First-principles data

La5Co [C2/m]
functional: DFT-r2SCAN
mean Bader basin volume (La): 33.9 Å³
mean Bader basin volume (Co): 26.8 Å³

CaIrGe2Si [I4mm]
functional: DFT-r2SCAN
volume: 18.7 Å³/atom